DFT results

Task: estimate the PET-OMat-S (machine-learned potential) result for Cd1 Hg1 Se4 Zn2 [P3m1, trigonal] (4 GPa).
Answer: lowest optical phonon at the zone centre (negative if imaginary) 16.58 cm⁻¹

Q: What does r2SCAN+rVV10 give for Mo1 Se2 Ta1 Te2 [P3m1, trigonal] ((0001) plane strained biaxially by -0.8%)?
A: The lowest optical phonon at the zone centre (negative if imaginary) is 20.29 cm⁻¹.